Computed values

r2SCAN+D3(BJ) predicts that an atomically thin sheet of trigonal H2ZnO2 (space group P-3m1) (layer count 1) has an EA of 1.10 eV.